Calculated properties

binary-encounter-Bethe (BEB) theory on Hartree-Fock orbitals with an ωB97M-V threshold gives gaseous ZnCl(OMe) (name: chloro(methoxo)zinc) (remark: not checked against measurements) a maximum of the total ionization cross section σ_ion(E) for electron collisions of 9.99 Å² and a peak position of the electron-impact ionization cross section of 83 eV.

binary-encounter-Bethe (BEB) theory on Hartree-Fock orbitals with an ωB97M-V threshold predicts that gaseous AlCl2(NMe2) (name: dichloro(dimethylamido)aluminium) (remark: not checked against measurements) has a maximum of the total ionization cross section σ_ion(E) for electron collisions of 16.1 Å² and a peak position of the electron-impact ionization cross section of 72 eV.

binary-encounter-Bethe (BEB) theory on Hartree-Fock orbitals with an ωB97M-V threshold gives gaseous SiF(SH) (name: fluoro(sulfanyl)silicon) (remark: not checked against measurements) a maximum of the total ionization cross section σ_ion(E) for electron collisions of 7.73 Å² and a peak position of the electron-impact ionization cross section of 68 eV.

binary-encounter-Bethe (BEB) theory on Hartree-Fock orbitals with an ωB97M-V threshold predicts that gaseous MgMe(OH) (name: hydroxo(methyl)magnesium) (remark: not checked against measurements) has a maximum of the total ionization cross section σ_ion(E) for electron collisions of 7.64 Å² and a peak position of the electron-impact ionization cross section of 71 eV.

binary-encounter-Bethe (BEB) theory on Hartree-Fock orbitals with an ωB97M-V threshold gives gaseous SnCl (name: tin monochloride) a maximum of the total ionization cross section σ_ion(E) for electron collisions of 8.03 Å².

binary-encounter-Bethe (BEB) theory on Hartree-Fock orbitals with an ωB97M-V threshold predicts that gaseous SbMe (name: methylantimony) (remark: not checked against measurements) has a maximum of the total ionization cross section σ_ion(E) for electron collisions of 8.45 Å² and a peak position of the electron-impact ionization cross section of 54 eV.

binary-encounter-Bethe (BEB) theory on Hartree-Fock orbitals with an ωB97M-V threshold gives gaseous Hf(OH)3 (name: trihydroxohafnium) (remark: not checked against measurements; Hartree-Fock's electronic state may differ from DFT's) a maximum of the total ionization cross section σ_ion(E) for electron collisions of 9.74 Å² and a peak position of the electron-impact ionization cross section of 85 eV.

binary-encounter-Bethe (BEB) theory on Hartree-Fock orbitals with an ωB97M-V threshold predicts that gaseous GaMeF (name: fluoro(methyl)gallium) (remark: not checked against measurements) has a maximum of the total ionization cross section σ_ion(E) for electron collisions of 6.68 Å² and a peak position of the electron-impact ionization cross section of 88 eV.

binary-encounter-Bethe (BEB) theory on Hartree-Fock orbitals with an ωB97M-V threshold predicts that gaseous Si(OMe)3(OAc) (name: (acetato)trimethoxysilane) (remark: not checked against measurements) has a maximum of the total ionization cross section σ_ion(E) for electron collisions of 21.2 Å² and a peak position of the electron-impact ionization cross section of 89 eV.

binary-encounter-Bethe (BEB) theory on Hartree-Fock orbitals with an ωB97M-V threshold gives gaseous FeOF2 (name: difluorooxoiron) (remark: not checked against measurements; its ionization threshold is unsure; Hartree-Fock's electronic state may differ from DFT's) a maximum of the total ionization cross section σ_ion(E) for electron collisions of 5.72 Å² and a peak position of the electron-impact ionization cross section of 124 eV.

binary-encounter-Bethe (BEB) theory on Hartree-Fock orbitals with an ωB97M-V threshold gives gaseous In(OAc) (name: (acetato)indium) (remark: not checked against measurements) a maximum of the total ionization cross section σ_ion(E) for electron collisions of 10.8 Å² and a peak position of the electron-impact ionization cross section of 86 eV.

binary-encounter-Bethe (BEB) theory on Hartree-Fock orbitals with an ωB97M-V threshold gives gaseous AlCl(NCO) (name: chloro(isocyanato)aluminium) (remark: not checked against measurements) a maximum of the total ionization cross section σ_ion(E) for electron collisions of 9.73 Å² and a peak position of the electron-impact ionization cross section of 76 eV.

binary-encounter-Bethe (BEB) theory on Hartree-Fock orbitals with an ωB97M-V threshold predicts that gaseous BH2(NHMe) (name: (methylamino)borane) (remark: not checked against measurements) has a maximum of the total ionization cross section σ_ion(E) for electron collisions of 7.56 Å² and a peak position of the electron-impact ionization cross section of 76 eV.

binary-encounter-Bethe (BEB) theory on Hartree-Fock orbitals with an ωB97M-V threshold predicts that gaseous Rh(SiH3)(CO) (name: carbonyl(silyl)rhodium) (remark: not checked against measurements; Hartree-Fock's electronic state may differ from DFT's) has a maximum of the total ionization cross section σ_ion(E) for electron collisions of 12.9 Å² and a peak position of the electron-impact ionization cross section of 75 eV.

binary-encounter-Bethe (BEB) theory on Hartree-Fock orbitals with an ωB97M-V threshold gives gaseous BCl3(AsH3) (name: (arsine)trichloroboron) (remark: not checked against measurements) a maximum of the total ionization cross section σ_ion(E) for electron collisions of 15.8 Å² and a peak position of the electron-impact ionization cross section of 68 eV.

binary-encounter-Bethe (BEB) theory on Hartree-Fock orbitals with an ωB97M-V threshold predicts that gaseous Ta(tBu)F4 (name: (tert-butyl)tetrafluorotantalum) (remark: not checked against measurements; Hartree-Fock's electronic state may differ from DFT's) has a maximum of the total ionization cross section σ_ion(E) for electron collisions of 16.5 Å² and a peak position of the electron-impact ionization cross section of 96 eV.

binary-encounter-Bethe (BEB) theory on Hartree-Fock orbitals with an ωB97M-V threshold predicts that gaseous RuHF (name: fluorohydridoruthenium) (remark: not checked against measurements; Hartree-Fock's electronic state may differ from DFT's; a ground state's spin is unsure) has a maximum of the total ionization cross section σ_ion(E) for electron collisions of 5.95 Å² and a peak position of the electron-impact ionization cross section of 90 eV.

binary-encounter-Bethe (BEB) theory on Hartree-Fock orbitals with an ωB97M-V threshold gives gaseous Zn(NEtMe) (name: (ethylmethylamido)zinc) (remark: not checked against measurements) a maximum of the total ionization cross section σ_ion(E) for electron collisions of 13.5 Å² and a peak position of the electron-impact ionization cross section of 75 eV.

binary-encounter-Bethe (BEB) theory on Hartree-Fock orbitals with an ωB97M-V threshold gives gaseous CoBr (name: cobalt monobromide) (remark: not checked against measurements; its ionization threshold is unsure; Hartree-Fock's electronic state may differ from DFT's) a maximum of the total ionization cross section σ_ion(E) for electron collisions of 7.52 Å² and a peak position of the electron-impact ionization cross section of 62 eV.

binary-encounter-Bethe (BEB) theory on Hartree-Fock orbitals with an ωB97M-V threshold gives gaseous AlMe2(OPh) (name: dimethyl(phenoxo)aluminium) (remark: not checked against measurements) a maximum of the total ionization cross section σ_ion(E) for electron collisions of 22.3 Å² and a peak position of the electron-impact ionization cross section of 74 eV.

binary-encounter-Bethe (BEB) theory on Hartree-Fock orbitals with an ωB97M-V threshold gives gaseous NbMe (name: methylniobium) (remark: not checked against measurements; Hartree-Fock's electronic state may differ from DFT's) a maximum of the total ionization cross section σ_ion(E) for electron collisions of 9.77 Å² and a peak position of the electron-impact ionization cross section of 59 eV.

binary-encounter-Bethe (BEB) theory on Hartree-Fock orbitals with an ωB97M-V threshold gives gaseous InF3(PMe3) (name: trifluoro(trimethylphosphine)indium) (remark: not checked against measurements) a maximum of the total ionization cross section σ_ion(E) for electron collisions of 16.7 Å² and a peak position of the electron-impact ionization cross section of 93 eV.

binary-encounter-Bethe (BEB) theory on Hartree-Fock orbitals with an ωB97M-V threshold gives gaseous H2CS (name: thioformaldehyde) a maximum of the total ionization cross section σ_ion(E) for electron collisions of 6.39 Å².

binary-encounter-Bethe (BEB) theory on Hartree-Fock orbitals with an ωB97M-V threshold predicts that gaseous ScF3 (name: scandium trifluoride) (remark: not checked against measurements; Hartree-Fock's electronic state may differ from DFT's) has a maximum of the total ionization cross section σ_ion(E) for electron collisions of 5.76 Å² and a peak position of the electron-impact ionization cross section of 120 eV.